DFT results

Calculations on alpha-gadolinium metaborate(10-1) with r2SCAN yield an ionisation energy of 6.7 eV. Calculations on triclinic VBi3O7(001) (P-1) with r2SCAN yield an ionisation energy of 6.2 eV. Calculations on rhombohedral ZnCd4O5(11-20) (R3m) with r2SCAN yield an ionisation energy of 5.8 eV. With r2SCAN, we obtain for monoclinic Ba4NaB10O18ClF2(10-2) (P2_1/c) an ionisation energy of 5.7 eV.